Q: What does PBEsol+D3(BJ) give for monoclinic AlGa2InAs2P2 (space group #3)?
A: The calculated band gap is 1.03 eV.

Task: estimate the DFT (LDA) result for orthorhombic InAu3 (space group #59).
Answer: calculated band gap 0.00 eV

Q: What does HSE06+D3(BJ) give for monoclinic SnZrTiS6 (space group #8) (+0.8% biaxial strain in the (001) plane)?
A: The calculated band gap is 1.10 eV.

Measurements on unstrained ZnO (wurtzite, P63mc) find a band gap of 3.4 eV (300 K).
Task: estimate the evGW0@r2SCAN result for ZnO (space group P42/mnm) (+1.6% uniaxial strain along [001]).
Answer: calculated band gap 2.77 eV

Task: estimate the mTASK result for CsRbZn2I6 (space group Cm).
Answer: calculated band gap 4.98 eV

Q: What does HISS give for NbMo2 (space group P4/nmm)?
A: The calculated band gap is 0.00 eV.

Task: estimate the HISS result for AuRh (space group P-6m2) (on the lattice of IrRh).
Answer: calculated band gap 0.00 eV

Q: What does DFT-HSE06 give for trigonal Nb2WS2Se4 (space group #156)?
A: The calculated band gap is 0.00 eV.